## MnAg2Au8 (C2/m)
r2SCAN meta-GGA results
electronic density of states at the Fermi level N(EF): 0.28 per eV per atom

## Sc₄Pt₃Ag (R-3m)
r2SCAN meta-GGA results
electronic density of states at the Fermi level N(EF): 0.60 per eV per atom

## Ni₄PdPt₃ (P4mm)
r2SCAN meta-GGA results
electronic density of states at the Fermi level N(EF): 0.92 per eV per atom

## Ag₅Al₂ (C2/c)
r2SCAN meta-GGA results
electronic density of states at the Fermi level N(EF): 0.26 per eV per atom

## YCoAl₂ (Cmcm)
r2SCAN meta-GGA results
electronic density of states at the Fermi level N(EF): 0.74 per eV per atom

## SrCu₂Ge₂ (P4/nmm)
r2SCAN meta-GGA results
electronic density of states at the Fermi level N(EF): 0.39 per eV per atom

## Sr₂ScRh₄Sn₃ (P-4m2)
r2SCAN meta-GGA results
electronic density of states at the Fermi level N(EF): 0.46 per eV per atom

## ScMn₆AlGe₅ (P-6m2)
r2SCAN meta-GGA results
electronic density of states at the Fermi level N(EF): 0.44 per eV per atom

## LaY2PuS4 (P2/m)
r2SCAN meta-GGA results
electronic density of states at the Fermi level N(EF): 0.58 per eV per atom

## MgCoAl3 (Pnma)
r2SCAN meta-GGA results
electronic density of states at the Fermi level N(EF): 0.60 per eV per atom

## ScAg₂ (I4/mmm)
r2SCAN meta-GGA results
electronic density of states at the Fermi level N(EF): 0.37 per eV per atom

## Ca₂Ir₂Zn₃Ga (Cm)
r2SCAN meta-GGA results
electronic density of states at the Fermi level N(EF): 0.36 per eV per atom